Computed values

## AuGe3Te4 (Imm2, No. 44)
r2SCAN+rVV10 results
average Bader volume per Au atom: 23.7 Å³
average Bader volume per Ge atom: 19.5 Å³
average Bader volume per Te atom: 29.8 Å³

## Y-Ti-Rh compound YTiRh2 (P4/mmm, No. 123)
r²SCAN results
average Bader volume per Y atom: 14.7 Å³
average Bader volume per Ti atom: 9.5 Å³
average Bader volume per Rh atom: 22.4 Å³

## magnesium chromium vanadium sulfide (MgCrVS4) (Imma, No. 74)
r²SCAN results
average Bader volume per Mg atom: 6.4 Å³
average Bader volume per Cr atom: 9.8 Å³
average Bader volume per V atom: 9.9 Å³
average Bader volume per S atom: 26.8 Å³

## calcium lanthanum ruthenium oxide (Ca2LaRuO6) (P-1, No. 2)
r²SCAN results
average Bader volume per Ca atom: 11.7 Å³
average Bader volume per La atom: 17.9 Å³
average Bader volume per Ru atom: 9.7 Å³
average Bader volume per O atom: 13.6 Å³